Computed values

scalar-relativistic r²SCAN gives an isolated system of one neutral sodium atom and one neutral tantalum atom (most stable electronic state found) a HOMO eigenvalue at an interatomic distance of 0.25 Å of -4.83 eV, a HOMO eigenvalue at an interatomic distance of 0.3 Å of -3.82 eV, a HOMO eigenvalue at an interatomic distance of 0.35 Å of -3.73 eV, a HOMO eigenvalue at an interatomic distance of 0.4 Å of -3.81 eV, a HOMO eigenvalue at an interatomic distance of 0.45 Å of -3.88 eV and a HOMO eigenvalue at an interatomic distance of 0.5 Å of -3.91 eV.
scalar-relativistic r²SCAN gives an isolated system of one neutral yttrium atom and one neutral tin atom (most stable electronic state found) a HOMO eigenvalue at an interatomic distance of 2.2 Å of -3.93 eV, a HOMO eigenvalue at an interatomic distance of 2.4 Å of -4.06 eV and a HOMO eigenvalue at an interatomic distance of 2.6 Å of -3.83 eV.
scalar-relativistic r²SCAN gives an isolated system of one neutral zirconium atom and one neutral cadmium atom (most stable electronic state found) a HOMO eigenvalue at an interatomic distance of 2.2 Å of -3.79 eV, a HOMO eigenvalue at an interatomic distance of 2.4 Å of -3.69 eV, a HOMO eigenvalue at an interatomic distance of 2.6 Å of -3.61 eV and a HOMO eigenvalue at an interatomic distance of 2.8 Å of -3.54 eV.
scalar-relativistic r²SCAN predicts that an isolated system of one neutral niobium atom and one neutral barium atom (most stable electronic state found) has a HOMO eigenvalue at an interatomic distance of 0.35 Å of -3.67 eV, a HOMO eigenvalue at an interatomic distance of 0.4 Å of -4.42 eV, a HOMO eigenvalue at an interatomic distance of 0.45 Å of -3.66 eV, a HOMO eigenvalue at an interatomic distance of 0.5 Å of -4.12 eV, a HOMO eigenvalue at an interatomic distance of 0.6 Å of -2.67 eV and a HOMO eigenvalue at an interatomic distance of 0.7 Å of -3.64 eV.
scalar-relativistic r²SCAN gives an isolated system of one neutral chlorine atom and one neutral nickel atom (most stable electronic state found) a HOMO eigenvalue at an interatomic distance of 1.8 Å of -5.00 eV.
scalar-relativistic r²SCAN predicts that an isolated system of one neutral phosphorus atom and one neutral osmium atom (most stable electronic state found) has a HOMO eigenvalue at an interatomic distance of 0.25 Å of -3.65 eV, a HOMO eigenvalue at an interatomic distance of 0.3 Å of -4.37 eV, a HOMO eigenvalue at an interatomic distance of 0.35 Å of -4.53 eV, a HOMO eigenvalue at an interatomic distance of 0.4 Å of -4.07 eV, a HOMO eigenvalue at an interatomic distance of 0.45 Å of -4.12 eV and a HOMO eigenvalue at an interatomic distance of 0.5 Å of -4.41 eV.
scalar-relativistic r²SCAN predicts that an isolated system of one neutral titanium atom and one neutral cesium atom (most stable electronic state found) has a HOMO eigenvalue at an interatomic distance of 1.3 Å of -4.02 eV, a HOMO eigenvalue at an interatomic distance of 1.4 Å of -3.52 eV, a HOMO eigenvalue at an interatomic distance of 1.5 Å of -2.98 eV, a HOMO eigenvalue at an interatomic distance of 1.6 Å of -3.29 eV, a HOMO eigenvalue at an interatomic distance of 1.8 Å of -3.02 eV and a HOMO eigenvalue at an interatomic distance of 2 Å of -2.89 eV.
scalar-relativistic r²SCAN predicts that an isolated pair of neutral C and Co atoms (lowest electronic state found) has a HOMO eigenvalue at an interatomic distance of 1.4 Å of -4.65 eV.
scalar-relativistic r²SCAN gives an isolated system of one neutral arsenic atom and one neutral mercury atom (most stable electronic state found) a HOMO eigenvalue at an interatomic distance of 1.4 Å of -5.24 eV, a HOMO eigenvalue at an interatomic distance of 1.5 Å of -5.14 eV, a HOMO eigenvalue at an interatomic distance of 1.6 Å of -5.05 eV, a HOMO eigenvalue at an interatomic distance of 1.8 Å of -4.90 eV, a HOMO eigenvalue at an interatomic distance of 2 Å of -4.74 eV and a HOMO eigenvalue at an interatomic distance of 2.2 Å of -4.56 eV.
scalar-relativistic r²SCAN gives an isolated system of one neutral beryllium atom and one neutral iodine atom (most stable electronic state found) a HOMO eigenvalue at an interatomic distance of 1 Å of -2.98 eV, a HOMO eigenvalue at an interatomic distance of 1.1 Å of -3.50 eV, a HOMO eigenvalue at an interatomic distance of 1.2 Å of -3.88 eV, a HOMO eigenvalue at an interatomic distance of 1.3 Å of -4.12 eV, a HOMO eigenvalue at an interatomic distance of 1.4 Å of -4.27 eV and a HOMO eigenvalue at an interatomic distance of 1.5 Å of -4.39 eV.
scalar-relativistic r²SCAN gives an isolated system of one neutral magnesium atom and one neutral scandium atom (most stable electronic state found) a HOMO eigenvalue at an interatomic distance of 0.45 Å of -4.23 eV, a HOMO eigenvalue at an interatomic distance of 0.5 Å of -5.11 eV, a HOMO eigenvalue at an interatomic distance of 0.6 Å of -4.71 eV, a HOMO eigenvalue at an interatomic distance of 0.7 Å of -4.30 eV, a HOMO eigenvalue at an interatomic distance of 0.8 Å of -3.36 eV and a HOMO eigenvalue at an interatomic distance of 0.9 Å of -3.38 eV.
scalar-relativistic r²SCAN gives an isolated system of one neutral boron atom and one neutral xenon atom (most stable electronic state found) a HOMO eigenvalue at an interatomic distance of 1.6 Å of -3.81 eV, a HOMO eigenvalue at an interatomic distance of 1.8 Å of -3.68 eV, a HOMO eigenvalue at an interatomic distance of 2 Å of -3.69 eV, a HOMO eigenvalue at an interatomic distance of 2.2 Å of -3.77 eV, a HOMO eigenvalue at an interatomic distance of 2.4 Å of -3.89 eV and a HOMO eigenvalue at an interatomic distance of 2.6 Å of -4.03 eV.
scalar-relativistic r²SCAN gives an isolated system of one neutral sodium atom and one neutral silicon atom (most stable electronic state found) a HOMO eigenvalue at an interatomic distance of 0.8 Å of -4.30 eV, a HOMO eigenvalue at an interatomic distance of 0.9 Å of -4.27 eV, a HOMO eigenvalue at an interatomic distance of 1 Å of -4.20 eV, a HOMO eigenvalue at an interatomic distance of 1.1 Å of -4.11 eV, a HOMO eigenvalue at an interatomic distance of 1.2 Å of -4.03 eV and a HOMO eigenvalue at an interatomic distance of 1.3 Å of -3.97 eV.
scalar-relativistic r²SCAN predicts that an isolated system of one neutral neon atom and one neutral indium atom (most stable electronic state found) has a HOMO eigenvalue at an interatomic distance of 0.5 Å of -4.21 eV, a HOMO eigenvalue at an interatomic distance of 0.6 Å of -4.11 eV, a HOMO eigenvalue at an interatomic distance of 0.7 Å of -3.85 eV, a HOMO eigenvalue at an interatomic distance of 0.8 Å of -3.64 eV, a HOMO eigenvalue at an interatomic distance of 0.9 Å of -3.60 eV and a HOMO eigenvalue at an interatomic distance of 1 Å of -3.92 eV.
scalar-relativistic r²SCAN predicts that an isolated pair of neutral Se and I atoms (lowest electronic state found) has a HOMO eigenvalue at an interatomic distance of 0.7 Å of -3.06 eV, a HOMO eigenvalue at an interatomic distance of 0.8 Å of -2.90 eV, a HOMO eigenvalue at an interatomic distance of 0.9 Å of -3.00 eV, a HOMO eigenvalue at an interatomic distance of 1 Å of -3.17 eV, a HOMO eigenvalue at an interatomic distance of 1.1 Å of -3.32 eV and a HOMO eigenvalue at an interatomic distance of 1.2 Å of -3.47 eV.
scalar-relativistic r²SCAN gives an isolated system of one neutral nickel atom and one neutral platinum atom (most stable electronic state found) a HOMO eigenvalue at an interatomic distance of 0.8 Å of -4.92 eV, a HOMO eigenvalue at an interatomic distance of 0.9 Å of -4.76 eV, a HOMO eigenvalue at an interatomic distance of 1 Å of -4.53 eV, a HOMO eigenvalue at an interatomic distance of 1.1 Å of -4.64 eV, a HOMO eigenvalue at an interatomic distance of 1.2 Å of -4.41 eV and a HOMO eigenvalue at an interatomic distance of 1.3 Å of -4.26 eV.
scalar-relativistic r²SCAN predicts that an isolated pair of neutral Tc and Tl atoms (lowest electronic state found) has a HOMO eigenvalue at an interatomic distance of 0.9 Å of -4.58 eV, a HOMO eigenvalue at an interatomic distance of 1 Å of -4.48 eV, a HOMO eigenvalue at an interatomic distance of 1.1 Å of -4.80 eV, a HOMO eigenvalue at an interatomic distance of 1.2 Å of -4.11 eV, a HOMO eigenvalue at an interatomic distance of 1.3 Å of -4.05 eV and a HOMO eigenvalue at an interatomic distance of 1.4 Å of -4.09 eV.
scalar-relativistic r²SCAN gives an isolated system of one neutral calcium atom and one neutral scandium atom (most stable electronic state found) a HOMO eigenvalue at an interatomic distance of 0.5 Å of -5.88 eV, a HOMO eigenvalue at an interatomic distance of 0.6 Å of -6.70 eV, a HOMO eigenvalue at an interatomic distance of 0.7 Å of -5.47 eV, a HOMO eigenvalue at an interatomic distance of 0.8 Å of -4.81 eV, a HOMO eigenvalue at an interatomic distance of 0.9 Å of -3.45 eV and a HOMO eigenvalue at an interatomic distance of 1 Å of -4.30 eV.
scalar-relativistic r²SCAN predicts that an isolated system of one neutral chlorine atom and one neutral tin atom (most stable electronic state found) has a HOMO eigenvalue at an interatomic distance of 0.25 Å of -2.83 eV, a HOMO eigenvalue at an interatomic distance of 0.3 Å of -2.63 eV, a HOMO eigenvalue at an interatomic distance of 0.35 Å of -4.29 eV, a HOMO eigenvalue at an interatomic distance of 0.4 Å of -1.47 eV, a HOMO eigenvalue at an interatomic distance of 0.45 Å of -2.05 eV and a HOMO eigenvalue at an interatomic distance of 0.5 Å of -1.89 eV.
scalar-relativistic r²SCAN gives an isolated neutral Pd–Pd atom pair (most stable electronic state found) a HOMO eigenvalue at an interatomic distance of 1.4 Å of -4.21 eV, a HOMO eigenvalue at an interatomic distance of 1.5 Å of -3.96 eV, a HOMO eigenvalue at an interatomic distance of 1.6 Å of -4.37 eV, a HOMO eigenvalue at an interatomic distance of 1.8 Å of -4.83 eV, a HOMO eigenvalue at an interatomic distance of 2 Å of -5.27 eV and a HOMO eigenvalue at an interatomic distance of 2.2 Å of -4.52 eV.
scalar-relativistic r²SCAN predicts that an isolated system of one neutral ruthenium atom and one neutral indium atom (most stable electronic state found) has a HOMO eigenvalue at an interatomic distance of 1.4 Å of -4.13 eV, a HOMO eigenvalue at an interatomic distance of 1.5 Å of -3.99 eV, a HOMO eigenvalue at an interatomic distance of 1.6 Å of -3.43 eV, a HOMO eigenvalue at an interatomic distance of 1.8 Å of -4.11 eV, a HOMO eigenvalue at an interatomic distance of 2 Å of -4.15 eV and a HOMO eigenvalue at an interatomic distance of 2.2 Å of -3.83 eV.
scalar-relativistic r²SCAN predicts that an isolated system of one neutral lithium atom and one neutral gold atom (most stable electronic state found) has a HOMO eigenvalue at an interatomic distance of 0.4 Å of -3.81 eV, a HOMO eigenvalue at an interatomic distance of 0.45 Å of -3.88 eV, a HOMO eigenvalue at an interatomic distance of 0.5 Å of -3.91 eV, a HOMO eigenvalue at an interatomic distance of 0.6 Å of -3.95 eV, a HOMO eigenvalue at an interatomic distance of 0.7 Å of -3.94 eV and a HOMO eigenvalue at an interatomic distance of 0.8 Å of -3.87 eV.
scalar-relativistic r²SCAN gives an isolated system of one neutral neon atom and one neutral silicon atom (most stable electronic state found) a HOMO eigenvalue at an interatomic distance of 0.8 Å of -4.03 eV, a HOMO eigenvalue at an interatomic distance of 0.9 Å of -3.92 eV, a HOMO eigenvalue at an interatomic distance of 1 Å of -3.91 eV, a HOMO eigenvalue at an interatomic distance of 1.1 Å of -3.94 eV, a HOMO eigenvalue at an interatomic distance of 1.2 Å of -4.01 eV and a HOMO eigenvalue at an interatomic distance of 1.3 Å of -4.09 eV.
scalar-relativistic r²SCAN gives an isolated system of one neutral manganese atom and one neutral lead atom (most stable electronic state found) a HOMO eigenvalue at an interatomic distance of 0.8 Å of -4.30 eV, a HOMO eigenvalue at an interatomic distance of 0.9 Å of -4.01 eV, a HOMO eigenvalue at an interatomic distance of 1 Å of -4.54 eV, a HOMO eigenvalue at an interatomic distance of 1.1 Å of -4.70 eV, a HOMO eigenvalue at an interatomic distance of 1.2 Å of -4.72 eV and a HOMO eigenvalue at an interatomic distance of 1.3 Å of -4.30 eV.